Calculated properties

HSE06 gives CaPb2B6O12 in R-3 (-0.75% biaxial strain in the (0001) plane) a calculated smallest direct gap of 5.721 eV.

M05 gives Mg6Te5Se in C2/m (+1.2% shear strain between [001] and [010]) a calculated smallest direct gap of 2.050 eV.

MS1 predicts that RhNi5MnTa in Pmmm has a volume of 12.0 Å³ per atom.

PBEsol predicts that YBiIn2O6 in P-6m2 has a mean electron mass of 0.47 electron masses.

r2SCAN gives PbU in Pm-3m a density of states within about 0.2 eV of the Fermi level of 1.093 states/eV per atom, a mean Fermi velocity of 3.250 10⁵ m/s, a spin polarisation near the Fermi level of 51.02 % and a largest spin moment on one atom of 3.002 μB.

r2SCAN predicts that VCa6SO7 in F-43m has a lattice constant a of 9.696 Å, a density of 3.174 g/cm³ and a mean distance to the nearest neighbour of 2.188 Å.

r2SCAN-L gives copper germanide in I4/mmm a calculated band gap of 0.00 eV.

LDA predicts that Pb2Zn3S5 in R3m (at 3 GPa) has a calculated band gap of 0.45 eV.

PBEsol predicts that Ni5Pr in P6/mmm (remark: doubtful: the cells may differ in a second way, such as a distortion that only some of them made, so their differences needn't come from the stated change) has a density of states within about 0.2 eV of the Fermi level of 2.669 states/eV per atom.

rVV10 predicts that PbFe4As10O22 in P-1 (+0.5% biaxial strain in the (001) plane) (remark: not the ground state) has a net moment of 0.54 μB per atom.

As measured, Si0.5Ge0.5 (alloy, amorphous) has an optical gap of 1.43 eV (film, hydrogenated a-Si,Ge:H, about 50 at.% Ge, magnetron sputtered, Tauc plot). PBE0 gives ordered Si0.5Ge0.5 in I-4 (on the lattice of SiSn) a calculated band gap of 0.26 eV.

HSE06 gives CuPt7 in Fm-3m (-1% uniaxial strain along [111]) a density of states within about 0.2 eV of the Fermi level of 0.688 states/eV per atom.

PBEsol predicts that Li2MgSiSe4 in I-42m has a hole mass (harmonic mean over directions) of 1.188 m_e, a shear modulus (Hill average) of 14.05 GPa, a Young's modulus (Hill average) of 37.51 GPa, an elastic constant C11 of 54.67 GPa and an elastic constant C12 of 37.42 GPa.

r2SCAN gives IrIn2BiO8 in Cmmm (+1.6% biaxial strain in the (001) plane) a longest distance from In to its first shell of neighbours of 2.227 Å and a strain normal to the (001) plane of -0.981 %.

LDA predicts that TaZrSrBaO6 in P4/nmm has a calculated band gap of 0.00 eV.

rVV10 gives InSbSe4 in C2/m a density of 5.643 g/cm³, a mean distance to the nearest neighbour of 2.830 Å, a lattice constant a of 11.48 Å, a lattice constant b of 4.089 Å, a lattice constant c of 6.932 Å and a β of the conventional cell of 92.10 °.